amorphous SiBCN with 8 at.% H (Si28B24N54C8H10 model), reaction B-N + H2 → B-H + H-N of one molecule with one B-N bond, at one 1.4 Å bond picked as typical, with the attacked B bonded to 2 N and 1 C, and the leaving N to 1 H, 1 B and 1 Si at angles of 120° and 123° to the bond
functional: r²SCAN on r²SCAN+rVV10 geometries
remark: the same calculation in r2SCAN+rVV10 missed its lab check on reaction energies; the glass is a bond-switching model; this glass's gap and easiest reactions may be those of defects; the attacked bond doesn't fully break
energy change on reaction, starting from the free gas and the gas-free glass (negative when favoured): 0.73 eV

an O vacancy near the interface of SiO2 on Si0.75Ge0.25(001) strained to Si, 0.9 Å into the Si0.75Ge0.25 from interface 1, total charge 0, reaction: Si-Si + H2 → Si-H + H-Si
functional: r²SCAN
remark: one path at one site in one model; the reactants have a lower arrangement; not checked against measurements
forward activation energy: 1.42 eV
reaction energy, ΔE: -0.62 eV

gas-phase reaction Li(OMe) → LiH + HCHO
functional: CCSD(T)//PBE0-D3(BJ)
remark: not checked against measurements; the saddle lies below the separated products
single-step enthalpy barrier at 298 K: 166.3 kJ mol⁻¹

wurtzite Al0.67Sc0.33N with Ga on 25% of the cation sites, stress-free, one quasi-random Al20Sc16Ga12N48 cell
functional: LDA
remark: the same calculation in r2SCAN+rVV10 missed its lab check
ε∞ perpendicular to c: 5.64
ε∞ (E ∥ c): 5.91

gas-phase reaction HfCp2Cl2 + Si(OH)(CH3)(OSiH3)2 → Hf(OSi(CH3)(OSiH3)2)Cp2Cl + HCl, second reactant: a molecular model of a silanol beside a methyl; surface modeled: a low-k organosilicate
functional: PW6B95-D3(BJ)//ωB97X-D3(BJ)
remark: not checked against measurements; the saddle lies below the separated products
enthalpy of activation at 298 K (singlet pathway, from separated reactants): -17.1 kJ mol⁻¹

surface-bound SiCl2I2 on silicon-terminated tetragonal MoSi2(112)
functional: optB88-vdW//rev-vdW-DF2
remark: the same calculation in rev-vdW-DF2 missed its lab check on binding energies; an adsorbate has partly split
ΔG of adsorption at 200 °C and a pressure of 10 Pa, harmonic adsorbate model: 0.17 eV
ΔG of adsorption at 300 °C and a pressure of 10 Pa, harmonic adsorbate model: 0.42 eV
ΔG of adsorption at 400 °C and a pressure of 10 Pa, harmonic adsorbate model: 0.66 eV

beta-gallium sesquioxide, C atom occupying a Ga lattice site, tetrahedral Ga site, +1 charge state, off-center C, free-carrier scattering neglected, defect concentration 1 × 10²⁰ cm⁻³, directionally averaged
functional: PBEsol (partly with r²SCAN force constants) + T-matrix and Boltzmann transport
remark: the same calculation in r2SCAN missed its lab check on dopants that give free carriers; the defect's scattering is probably a little low
lattice thermal conductivity at 300 K with defect scattering from force-constant changes only: 13.7 W/(m·K)

gas-phase electron-impact dissociative ionization IrS + e⁻ → S⁺ + Ir + 2e⁻
functional: r²SCAN-D4//ωB97X-D3(BJ)
remark: not checked against measurements; includes a large, rough spin-orbit shift
thermochemical threshold Eth(0 K): 14.99 eV

Mo(110), with half a layer of O in threefold hollows (2×1), H2 adsorbed, 1.12 nm² cell, gas at 10 Pa
functional: transition-state theory on optB88-vdW//r²SCAN+rVV10
remark: not checked against measurements
lg θeq for molecular adsorption at 250 °C, with no reactions considered: -10.8

perovskite modification of KNbO3, (001) film at +1% biaxial strain, space group Amm2
functional: HSE06 on r²SCAN+rVV10 geometries
remark: not checked against measurements
theoretical electronic band gap: 3.40 eV

gas-phase dissociative ionization e⁻ + WF5(NEt2) → WF4(NEt2) + F⁺ + 2 e⁻
functional: ωB97M-V//ωB97X-D3(BJ)
remark: not checked against measurements
thermochemical threshold Eth(0 K): 21.78 eV

amorphous In-Zn oxide (In:Zn = 1:1), In atom (bonded to 6 O; 2.50 Å from the defect) at interstitial H (charge +1; as a hydroxyl; nearest metals Zn at 2.4 Å, In at 2.5 Å, Zn at 2.6 Å, In at 2.6 Å and In at 2.7 Å)
functional: r²SCAN
remark: such values missed their lab check, which had only other elements; a learned potential made the glass
¹¹⁵In C_Q: 110 MHz
EFG asymmetry parameter η: 0.77